4H-SiC, Pd_Si defect, 4H phase, Si h site, -1 charge state with 3 unpaired electrons, 1×10²⁰ defects per cm³, without scattering by free carriers, at 300 K in the relaxation time approximation
functional: PBEsol (partly with r2SCAN force constants) + T-matrix and Boltzmann transport
remark: the same calculation in r2SCAN missed its lab check on dopants that give free carriers; the defect's scattering is probably a little low; leaves out scattering by the defect's spin or reorientation; from a small supercell, whose images affect the defect strongly
frequency below which phonons contribute 50% of κ_L: 2.6 THz
phonon mean free path at 50% cumulative thermal conductivity: 600 nm